Simulation summary

| Compound | Case | Functional | Remark | Result |
|---|---|---|---|---|
| gas-phase reaction Sb(N(CH3)2)3 + NH2 → Sb(CH3NCH2)(N(CH3)2)2 + NH3 | - | PW6B95-D3(BJ)//ωB97X-D3(BJ) | the same calculation in ωB97M-V missed its lab check on activation energies | activation enthalpy at 298 K relative to the separated reactants on the doublet surface -2.7 kJ mol⁻¹ |
| gas-phase proton-transfer reaction NbClF4 + HCl → NbCl2F3 + HF | - | r2SCAN-D4//ωB97X-D3(BJ) | the same calculation in ωB97M-V missed its lab check on activation energies; the saddle lies below the separated products | ΔH‡(298 K) relative to separated reactants on the singlet surface 13.2 kJ mol⁻¹ |
| gas-phase protolysis SiH(N(CH3)2)3 + N2H4 → SiH(N(CH3)2)2(NHNH2) + HN(CH3)2 | - | ωB97M-V//ωB97X-D3(BJ) | this method missed its lab check on activation energies | ΔH‡(298 K) relative to separated reactants on the singlet surface 104.3 kJ mol⁻¹ |
| gas-phase protolysis Pt(CH3)2(cod) + CH3CH2OH → Pt(CH3CH2O)(CH3)(cod) + CH4 | cod: 1,5-cyclooctadiene | r2SCAN-D4//ωB97X-D3(BJ) | the same calculation in ωB97M-V missed its lab check on activation energies | ΔH‡(298 K) relative to separated reactants on the singlet surface 102.1 kJ mol⁻¹ |
| metathesis reaction GeCl4 + SiF4 → GeCl3F + SiClF3 in the gas phase | - | CCSD(T)//ωB97X-D3(BJ) | not checked against measurements; its basis overbinds saddles with such heavy atoms, so the barrier is probably too low | ΔH‡(298 K) relative to separated reactants on the singlet surface 185.6 kJ mol⁻¹ |
| gas-phase protolysis Mo(CH2CHCH2)Cp(CO)2 + HBr → MoCpBr(CO)2 + CH3CHCH2 | - | r2SCAN-D4//ωB97X-D3(BJ) | the same calculation in ωB97M-V missed its lab check on activation energies | ΔH‡(298 K) relative to separated reactants on the singlet surface 46.7 kJ mol⁻¹ |
| gas-phase proton-transfer reaction GeCl4 + HN(CH3)2 → GeCl3N(CH3)2 + HCl | - | r2SCAN-D4//ωB97X-D3(BJ) | the same calculation in ωB97M-V missed its lab check on activation energies; the saddle lies below the separated products | ΔH‡(298 K) relative to separated reactants on the singlet surface 15.2 kJ mol⁻¹ |
| gas-phase protolysis WHCp2I + HI → WCp2I2 + H2 | - | PBE0-D3(BJ)//ωB97X-D3(BJ) | the same calculation in ωB97M-V missed its lab check on activation energies | ΔH‡(298 K) relative to separated reactants on the singlet surface 109.3 kJ mol⁻¹ |